Computed values

MEAM (force field) gives MoPd4 (R-3m, No. 166) (biaxially strained by -1.5% in the (0001) plane) a softest optical mode frequency at q = 0 (negative if unstable) of 53.85 cm⁻¹.
optB86b-vdW gives TeSe2 (C2/m, No. 12) (uniaxial [001] strain of +1%) (remark: doubtful: it relaxed to a cell whose proportions differ from the given one's by over 8%) a softest optical mode frequency at q = 0 (negative if unstable) of -66.69 cm⁻¹.
PBEsol gives Nb2Mo3 (C2/m) a softest optical mode frequency at q = 0 (negative if unstable) of 150.8 cm⁻¹.
PBEsol predicts that AgSnSb (F-43m, No. 216) (uniaxial [001] strain of +0.75%) has a softest optical mode frequency at q = 0 (negative if unstable) of 67.63 cm⁻¹.
HSE03 predicts that Sc2AuIn (P4/mmm, No. 123) (external pressure of 1 GPa) has a softest optical mode frequency at q = 0 (negative if unstable) of 70.50 cm⁻¹.
HSE06 predicts that ZrAuGe2 (P4/nmm, No. 129) has a softest optical mode frequency at q = 0 (negative if unstable) of 15.13 cm⁻¹.
r2SCAN gives Fr2Cs3RbH6 (Cm, No. 8) a softest optical mode frequency at q = 0 (negative if unstable) of 27.28 cm⁻¹, a ⟨ε∞⟩ of 2.945 and a n∞ (orientational average) of 1.716.
PET-OMat-S (machine-learned potential) predicts that Eu2Co4AsP3 (Amm2) (remark: doubtful: it relaxed to a cell whose proportions differ from the given one's by over 8%) has a softest optical mode frequency at q = 0 (negative if unstable) of 90.58 cm⁻¹.
PET-OMAD-S (machine-learned potential) gives NbIrCo (P6_3/mmc, No. 194) (external pressure of 12 GPa) a softest optical mode frequency at q = 0 (negative if unstable) of 121.2 cm⁻¹.
r2SCAN gives HgAl4As4Se (R3m, No. 160) a softest optical mode frequency at q = 0 (negative if unstable) of 24.68 cm⁻¹.
PBEsol predicts that SrMgZn (P4/nmm, No. 129) has a softest optical mode frequency at q = 0 (negative if unstable) of 79.74 cm⁻¹.
MACE-MPA-0 (machine-learned potential) predicts that CaB2SiO6 (R-3) has a softest optical mode frequency at q = 0 (negative if unstable) of 181.6 cm⁻¹.
Stillinger-Weber (force field) gives Hg4ZnSe2Te3 (R3m, No. 160) (biaxially strained by -2% in the (11-20) plane) a softest optical mode frequency at q = 0 (negative if unstable) of 23.63 cm⁻¹.
r2SCAN+D4 gives magnesium oxide (R3m, No. 160) a softest optical mode frequency at q = 0 (negative if unstable) of 121.6 cm⁻¹, a ⟨ε∞⟩ of 2.832, a n∞ (orientational average) of 1.683 and a signed birefringence (nε − nω) of 0.009. As measured, MgO (Fm-3m) has an electronic permittivity of 2.95 (table mostly at 300 K) and a refractive index of 1.74 (at 589 nm).
PET-MAD-S 1.6 (machine-learned potential) gives InGaSb2 (P-4m2) (+1.8% shear strain between [110] and [001]) a softest optical mode frequency at q = 0 (negative if unstable) of 41.25 cm⁻¹.
rVV10 gives HfWS2Te2 (P-6m2, No. 187) a softest optical mode frequency at q = 0 (negative if unstable) of 21.33 cm⁻¹.